At the HSE06//r2SCAN+rVV10 level, the removal of one surface atom as Ge(g) on H-terminated Ge(100)-(2×1) (one H on each dimer atom) after adsorption of 18.8 O per nm² (surface area of 1.28 nm² per cell) (remark: not checked against measurements; a rebuilt layer, which a real surface needn't reach; an upper bound) shows an energy required for removal at the least strongly held site found, any ligands being taken from the surface of 5.48 eV.